First-principles data

compound & symmetry & functional & misfit strain for the best simple lattice match to Ge(001) [%] \\
\hline
Ba3Bi2TeO9 & P-3c1 & DFT-r2SCAN & 23.4 \\